When a free-standing 2D crystal of CrCu₂S₄ [P-42m, no. 111] (3 layers) is calculated with rVV10, the electron affinity is 5.27 eV.
When Sc₂YS₃ [P-3m1, no. 164] is calculated with BEEF-vdW (remark: doubtful: it includes the strain energy of another functional's geometry), the energy of formation is -1.94 eV per atom.
We ran HSE06 on In₂F₃ [C2/m, no. 12] and found that its computed smallest direct gap is 2.644 eV.
We ran HSE06+D3 on a sheet of BiSbS3 [C2/m] (2 layers) and found that its cleavage energy is 0.19 J/m².